Relaxed structures from a DFT study of SiH3N(CH3)2 adsorbed on Si-terminated PtSi(011) (axes b < a < c) precovered with 17.7 Pt per nm²

They can include metastable forms and reference structures, such as a clean host or a free molecule. Learned potentials proposed many of the starting structures, and made any amorphous part.

A slab (C2H9NPt76Si49), relaxed in rev-vdW-DF2 with the first 48 atoms held:
137
Lattice="13.2958 0 0 -5.9615 11.8844 0 0 0 27.5" pbc="T T F"
Si 6.135 1.099 6
Si 12.101 1.52 6
Si 1.321 4.07 6
Si 7.286 4.491 6
Si -3.494 7.041 6
Si 2.472 7.462 6
Si 4.988 10.012 6
Si -2.342 10.433 6
Pt 3.877 0.831 6.859
Pt 8.06 2.352 6.859
Pt -0.938 3.802 6.859
Pt 3.245 5.323 6.859
Pt 7.544 6.773 6.859
Pt -1.569 8.294 6.859
Pt 2.729 9.744 6.859
Pt 6.912 11.265 6.859
Pt 10.164 0.376 7.21
Pt 1.167 1.826 7.21
Pt 5.35 3.347 7.21
Pt 9.648 4.797 7.21
Pt 0.535 6.318 7.21
Pt 4.834 7.768 7.21
Pt -4.279 9.289 7.21
Pt 0.019 10.739 7.21
Si 7.906 0.108 8.069
Si 10.422 2.658 8.069
Si 3.091 3.079 8.069
Si 5.607 5.629 8.069
Si -1.723 6.051 8.069
Si 0.793 8.601 8.069
Si 6.758 9.022 8.069
Si -4.021 11.572 8.069
Si 4.608 0.151 9.099
Si 7.124 2.701 9.099
Si -0.206 3.122 9.099
Si 2.31 5.672 9.099
Si 8.275 6.093 9.099
Si -2.505 8.643 9.099
Si 3.461 9.065 9.099
Si 5.977 11.615 9.099
Pt 0.567 0.984 9.958
Pt 4.866 2.433 9.958
Pt 9.049 3.955 9.958
Pt 0.051 5.405 9.958
Pt 4.234 6.926 9.958
Pt 8.533 8.376 9.958
Pt -0.58 9.897 9.958
Pt 3.719 11.347 9.958
Pt 11.154 1.951 10.243
Pt 2.164 3.429 10.231
Pt 1.525 7.894 10.243
Pt 5.832 9.374 10.236
Pt 6.941 0.462 10.256
Pt 6.342 4.945 10.311
Pt -2.688 6.402 10.254
Pt -3.285 10.887 10.304
Si 8.879 1.698 11.126
Si -1.945 4.262 11.079
Si -0.747 7.633 11.121
Si 1.722 10.206 11.073
Si 2.922 1.274 11.184
Si 4.11 4.624 11.202
Si 6.58 7.223 11.182
Si 7.781 10.565 11.211
Si 0.792 4.655 12.206
Si 4.469 10.603 12.211
Si -0.42 1.232 12.325
Si 5.499 1.667 12.259
Si 8.011 4.261 12.274
Si 3.266 7.194 12.31
Si 9.165 7.614 12.263
Si -1.614 10.205 12.275
Pt 1.559 2.465 12.794
Pt 5.246 8.423 12.818
Pt 10.457 1.049 12.911
Pt 0.835 6.984 12.913
Pt 10.04 5.432 12.979
Pt 0.416 11.375 12.983
Pt -1.185 3.478 13.141
Pt 5.67 3.936 13.149
Pt 2.488 9.416 13.127
Pt -3.949 9.88 13.141
Pt 7.808 2.008 13.249
Pt -1.81 7.941 13.242
Pt 3.06 5.032 13.252
Pt 7.272 6.429 13.343
Pt 6.735 10.948 13.275
Pt 3.61 0.487 13.357
Si 9.791 3.268 14.186
Si 0.186 9.195 14.174
Si 2.693 11.732 14.249
Si -0.968 5.783 14.263
Si 4.38 2.433 14.682
Si 8.018 8.38 14.69
Pt 0.101 1.491 14.9
Si 5.431 5.678 14.904
Pt 3.751 7.445 14.894
Si -4.168 11.577 14.947
Pt 2.237 3.3 15.338
Pt 1.561 5.901 15.427
Pt 5.934 9.247 15.448
Pt 5.245 11.845 15.422
Pt -3.209 7.834 15.726
Pt 6.448 1.859 15.825
Pt -0.282 4.114 15.848
Pt 3.404 10.046 15.809
Pt 10.516 5.177 15.926
Pt 0.899 11.101 15.925
Pt 11.008 2.466 16.035
Pt 1.381 8.408 16.048
Pt 4.424 0.146 16.113
Pt 8.077 6.093 16.088
Pt 8.563 3.445 16.205
Pt -1.072 9.385 16.169
Pt 8.915 0.825 16.377
Pt -0.73 6.778 16.396
Pt 3.736 5.224 16.62
Pt 6.208 4.347 16.724
Pt 7.411 11.208 16.655
Pt -3.417 10.302 16.805
Pt 2.047 1.106 16.886
Pt 5.681 7.02 16.892
Pt 4.186 2.663 17.075
Pt 7.783 8.613 17.213
H -2.439 7.469 18.808
H -2.883 9.941 18.866
H 8.603 6.16 19.116
N 8.354 8.265 19.309
Si -3.169 8.581 19.464
H 6.972 6.68 19.606
C 8.047 6.874 19.738
H 7.812 10.256 19.823
H 6.493 9.06 19.948
C 7.565 9.229 20.123
H 8.315 6.735 20.802
H -2.893 8.613 20.939
H 7.785 9.091 21.197
